Calculations on SrAg₂PdF₆ (space group No. 14) with r2SCAN yield a ⟨V_Bader⟩(Ag) of 20.5 Å3, a ⟨V_Bader⟩(Sr) of 16.3 Å3, a ⟨V_Bader⟩(Pd) of 15.9 Å3 and a ⟨V_Bader⟩(F) of 13.5 Å3.
Calculations on Cs₅In(P₂Se₆)₂ (space group No. 84) with r²SCAN+rVV10 yield a ⟨V_Bader⟩(Cs) of 38.3 Å3, a ⟨V_Bader⟩(In) of 16.9 Å3, a ⟨V_Bader⟩(P) of 14.7 Å3 and a ⟨V_Bader⟩(Se) of 36.6 Å3.
Calculations on Co₂₅Ni₄ (space group No. 217) with r2SCAN yield a ⟨V_Bader⟩(Co) of 10.8 Å3 and a ⟨V_Bader⟩(Ni) of 11.3 Å3.
With r2SCAN, we obtain for Ta₄C₂N (space group No. 166) a ⟨V_Bader⟩(Ta) of 13.1 Å3, a ⟨V_Bader⟩(C) of 10.9 Å3 and a ⟨V_Bader⟩(N) of 11.2 Å3.
With r2SCAN, we obtain for Mg8Ni2Ir (space group C2/m) a ⟨V_Bader⟩(Mg) of 6.9 Å3, a ⟨V_Bader⟩(Ni) of 39.9 Å3 and a ⟨V_Bader⟩(Ir) of 52.5 Å3.
With r2SCAN, we obtain for BaGa₂O₃S (space group No. 44) a ⟨V_Bader⟩(Ba) of 25.1 Å3, a ⟨V_Bader⟩(Ga) of 9.7 Å3, a ⟨V_Bader⟩(O) of 16.5 Å3 and a ⟨V_Bader⟩(S) of 28.3 Å3.
With r2SCAN, we obtain for M-ErTaO₄ a ⟨V_Bader⟩(Er) of 12.0 Å3, a ⟨V_Bader⟩(Ta) of 9.5 Å3 and a ⟨V_Bader⟩(O) of 12.6 Å3.
With r2SCAN, we obtain for Y₆GaSn₂ (space group No. 189) a ⟨V_Bader⟩(Y) of 20.8 Å3, a ⟨V_Bader⟩(Ga) of 39.5 Å3 and a ⟨V_Bader⟩(Sn) of 45.5 Å3.